Within DFT (LDA), ordered PbZr0.5Ti0.5O3 in I4/m (-1.5% equibiaxial strain in (001)) is found to have a strain energy E_s of 5.917 meV/atom and a ⟨σ_∥⟩ (tension positive) of -4.829 GPa.
Within DFT-PBEsol, ordered Zn0.5Cd0.5SiO3 in Cm ((010) biaxial strain, ε_∥ = +1.5%, ε_⊥ = 0) is found to have a strain energy E_s of 5.684 meV/atom and a ⟨σ_∥⟩ (tension positive) of 6.503 GPa.
Within MACE-MPA-0 (machine-learned potential), MoCrO4 in Cmm2 (+1% uniaxial deformation along [100]) (remark: doubtful: it relaxed to a cell whose proportions differ from the given one's by over 8%) is found to have a strain energy E_s of 1.383 meV/atom and an applied uniaxial stress (σ > 0 for tension) of 3.972 GPa.
InGa2AlSe6 in R3 (+1.6% biaxial strain in the (0001) plane, other dimensions held) was studied in PET-MAD-S 1.6 (machine-learned potential), where its strain energy E_s equals 6.077 meV/atom and its ⟨σ_∥⟩ (tension positive) equals 2.643 GPa.
ZrTi2GeO8 in Cm ([100]–[010] shear strain: +4.5%) was studied in rigid-ion Morse (force field), where its strain energy E_s equals 3.920 meV/atom and its shear stress τ equals 2.352 GPa.
Within DFT-PBEsol, ordered CuGa0.5In0.5Se2 in I-4 (+2.4% equibiaxial strain in (001)) is found to have a strain energy E_s of 5.586 meV/atom and a ⟨σ_∥⟩ (tension positive) of 1.623 GPa.
Within PET-OMat-S (machine-learned potential), ordered ScAl0.5Ga0.5O3 in Cm (-2.4% equibiaxial strain in (010)) is found to have a strain energy E_s of 14.40 meV/atom and a ⟨σ_∥⟩ (tension positive) of -8.667 GPa.
Hg2MgSTe2 in Imm2 (-1% uniaxial strain along [100]) was studied in DFT (LDA), where its strain energy E_s equals 0.413 meV/atom and its applied uniaxial stress (σ > 0 for tension) equals -0.438 GPa.